a mean-field microkinetic model on rev-vdW-DF2 (worse than guessing on published processes) gives thermal ALD of Mo5Si3 on Si-terminated Mo5Si3(110) from MoO2Br2, then SiH3N(CH3)2 (doses: 10 Pa for 2 s then 100 Pa for 10 s, with 5 s purges) (remark: this model missed its lab check; some by-products' volatility is assumed; saturation is unsure, as dense layers rebuild the surface; no growth of Mo5Si3, with solid SiO2 favoured; that may be false, as this functional puts deposition too far uphill) a net Mo growth per cycle at 100 °C of 0.00 atoms/nm², a net Si growth per cycle at 100 °C of 0.0089 atoms/nm², a net Mo growth per cycle at 300 °C of 0.00 atoms/nm², a net Si growth per cycle at 300 °C of 0.00 atoms/nm², a net Mo growth per cycle at 400 °C of 0.00 atoms/nm² and a net Si growth per cycle at 400 °C of 0.00 atoms/nm².
a mean-field microkinetic model on r²SCAN+rVV10//rev-vdW-DF2 (worse than guessing on published processes) gives thermal ALD of Mo on Mo(111) using sequential pulses of Cp2MoH2, O2 and H2 (doses: 10 Pa for 2 s then 100 Pa for 10 s then 100 Pa for 10 s, with 5 s purges) (remark: this model missed its lab check; the precursor already loosens a ligand as it lands; the model has no sink for the precursor's carbon, so any that stays limits growth; saturation is unsure, as dense layers rebuild the surface; self-limited growth) a net Mo growth per cycle at 400 °C of 1.6 atoms/nm².
a mean-field microkinetic model on r²SCAN+rVV10//rev-vdW-DF2 (worse than guessing on published processes) gives thermal Mo(PF3)6/Si2H6 ALD of MoSi2 on tetragonal MoSi2(110) with Mo/Si termination (doses: 10 Pa for 2 s then 100 Pa for 10 s, with 5 s purges) (remark: this model missed its lab check; no growth of MoSi2; that may be false, as this functional puts deposition too far uphill) a net Mo growth per cycle at 400 °C of 0.00 atoms/nm² and a net Si growth per cycle at 400 °C of 0.00 atoms/nm².